Computed values

According to r²SCAN, NbCu3 in No. 59 has an atomic volume of 13.1 A^3/atom.

According to r²SCAN, Ba2IrPdGa6 in No. 166 has an atomic volume of 22.4 A^3/atom.

At the r²SCAN level, PuO(CO3) in P63/mmc shows an atomic volume of 14.9 A^3/atom.

According to r²SCAN, Ce2OS2 in No. 62 has an atomic volume of 22.6 A^3/atom.

At the r²SCAN level, ordered SrMg0.5Zn1.5Si2 in No. 115 shows an atomic volume of 19.9 A^3/atom.

At the r²SCAN level, Sc9Se2 in No. 36 shows an atomic volume of 22.2 A^3/atom.

At the r²SCAN level, Ca2Pd2Au3 in No. 12 shows an atomic volume of 20.2 A^3/atom.

At the r²SCAN level, AcFeN3 in No. 12 shows an atomic volume of 17.1 A^3/atom.

According to r²SCAN, YMnAu4 in No. 123 has an atomic volume of 18.9 A^3/atom.

At the r2SCAN+rVV10 level, AgPdBr5 in No. 15 shows an atomic volume of 26.9 A^3/atom.

At the r²SCAN level, PdIn5S8 in F-43m shows an atomic volume of 22.5 A^3/atom.

At the r2SCAN+rVV10 level, Cs2AgAmBr6 in Fm-3m shows an atomic volume of 35.7 A^3/atom.